{"formula": "Ta₁₁Ru", "sg": "C2/m", "case": "neutral O interstitial (Oᵢ), 24-atom cell, Ta-rich", "xc": "mBEEF", "remark": "doubtful: it includes the strain energy of another functional's geometry", "ΔE_f [eV]": -3.64}
{"formula": "Al₂PAs", "sg": "R3̄m", "case": "neutral As-on-Al antisite (AsAl) (next to 6 As), 32-atom cell, from the pure elements", "xc": "DFT-PBEsol", "ΔE_f [eV]": 0.81}
{"formula": "Hf₃Ti₂Se₉Te", "sg": "P3m1", "case": "neutral Se vacancy (VSe) (site 1 of 9), 45-atom cell, from the pure elements", "xc": "r2SCAN+D3(BJ)", "ΔE_f [eV]": 4.12}
{"formula": "HfCo3Al2", "sg": "P-3m1", "case": "neutral Hf-on-Al antisite (next to 3 Al, 8 Co and 3 Hf), 36-atom cell, from the pure elements", "xc": "hybrid DFT (HSE06)", "remark": "doubtful: it includes the strain energy of another functional's geometry", "ΔE_f [eV]": 0.43}
{"formula": "Mn₂Rh₉Cu", "sg": "P4/mmm", "case": "neutral Rh vacancy (VRh) (site 3 of 4), 48-atom cell, from the pure elements", "xc": "DFT-PBEsol", "ΔE_f [eV]": 2.03}
{"formula": "RbO₈", "sg": "P4/mmm", "case": "neutral Rb interstitial (Rbᵢ), 36-atom cell, Rb-rich", "xc": "rVV10", "ΔE_f [eV]": -1.92}
{"formula": "MgZr₂In", "sg": "I4/mmm", "case": "neutral N interstitial (Nᵢ), 32-atom cell, from the pure elements", "xc": "DFT (LDA)", "remark": "doubtful: it includes the strain energy of another functional's geometry", "ΔE_f [eV]": -3.24}
{"formula": "AuCu₇Sn₈", "sg": "P2/m", "case": "neutral Cu vacancy (VCu) (site 2 of 5), 32-atom cell, from the pure elements", "xc": "PET-OMat-S (machine-learned potential)", "ΔE_f [eV]": 0.52}